the Mn-doped Σ9 (114)[11̄0] symmetric tilt grain boundary in fcc Rh (0.82 solutes per nm² of boundary) was studied in r²SCAN (remark: this method missed its lab check), where its segregation energy from its most stable site in bulk Rh (negative if bound) (most stable site) equals -0.34 eV.